DFT results

| Formula | Symmetry | System | Theory | Result |
|---|---|---|---|---|
| Au1 Hf1 Sc2 | P4/mmm | - | DFT-PBEsol | elastic constant C13 83.98 GPa; elastic constant C33 91.31 GPa; elastic constant C44 62.79 GPa; Poisson's ratio (Hill average) 0.329; longitudinal speed of sound in a polycrystal 3.828 km/s; transverse speed of sound in a polycrystal 1.933 km/s |
| AgCu2AsTe4 | I-42m | - | PET-OMAD-S (machine-learned potential) | formation energy 0.03 eV per atom |
| Ag4 In1 Se8 Y3 | C2/m | - | DFT-PBEsol | volume 29.1 Å³ per atom |
| Pb4SnS3Se2 | Imm2 | -3% biaxial strain in the (100) plane | DFT-PBEsol | energy relative to the unstrained cell 16.89 meV/atom; mean in-plane stress, positive in tension -3.561 GPa |